Simulation summary

We ran DFT-r2SCAN on Ga2MgPd3 in No. 123 and found that its ρλ along the worst axis is 13.6 ×10⁻¹⁶ Ω m².
When Cu3IrY4 in No. 25 is calculated with DFT-r2SCAN, the bulk modulus is 80 GPa.
We ran r2SCAN+U on Ce3NbO7 in No. 63 and found that its 2p orbital population per O atom (occupied states) is 4.8 and its band center ε_2p − E_VBM of occupied O states is -4.64 eV.
When Nb2Au in Fmmm is calculated with DFT-r2SCAN, the ε2^inter(3 eV) is 16 and the ε2^inter(5 eV) is 12.
We ran DFT-r2SCAN on In3ScZr in No. 14 and found that its theoretical energy band gap is 0.00 eV.
We ran r2SCAN+U+rVV10 on Br6LiRbW in No. 15 and found that its closest W–Br contact distance is 2.54 Å, its closest Li–Br contact distance is 2.68 Å and its closest Rb–Br contact distance is 3.36 Å.
When ClIrS in No. 156 is calculated with r2SCAN+rVV10, the theoretical smallest direct gap including spin–orbit coupling (SOC) is 1.56 eV.
When CoIr3Na4S8 in No. 166 is calculated with DFT-r2SCAN, the energy above the hull (EAH) is 19 meV/atom, the atomization energy per atom is 4.22 eV/atom, the volumetric mass density is 5.87 g/cc, the SOC-corrected formation energy is -0.840 eV/atom and the cohesive energy Ec including the spin-orbit interaction is 4.06 eV/atom.
We ran r2SCAN+rVV10 on 193Ir Mössbauer spectroscopy of IrSr2Zn in No. 160 and found that its isomeric shift of iridium referred to Ir metal is 1.46 mm/s.
When MgZn2MnS4 in I-42m is calculated with DFT-r2SCAN, the electron band mass is 0.37 mₑ.
We ran DFT-r2SCAN on Rb3NaPbO4 in P21/c and found that its electron band mass is 0.50 mₑ.
We ran DFT-r2SCAN on AgCa2Pd4Sb3 in No. 115 and found that its elastic tensor component C11 is 115 GPa, its elastic tensor component C12 is 57.5 GPa, its elastic tensor component C13 is 88.2 GPa, its elastic tensor component C33 is 128 GPa, its elastic tensor component C44 is 11.3 GPa and its elastic tensor component C66 is 12.5 GPa.
When AsPr in No. 123 is calculated with r2SCAN+rVV10, the Vzz at the As nucleus is 17.3 ×10²¹ V/m², the electric field gradient asymmetry η at the arsenic nucleus is 0.00, the As quadrupolar coupling constant CQ (absolute value) is 130 MHz and the max. NQR freq. (As) is 65.0 MHz.
We ran DFT-HSE06 on Mg6O8Pd in No. 225 and found that its theoretical energy band gap is 3.96 eV.
When F2La3NbO4Se2 in No. 62 is calculated with DFT-r2SCAN, the rate of change of the band gap with pressure is 3.7 meV/GPa, the theoretical volumetric deformation potential of the energy gap is -0.37 eV, the theoretical direct-gap volume deformation potential aV is -0.37 eV and the K is 101 GPa.
We ran r2SCAN+U+rVV10 on Br12In4Ti3 in No. 8 and found that its maximum sphere-projected spin moment is 1.36 μ_B.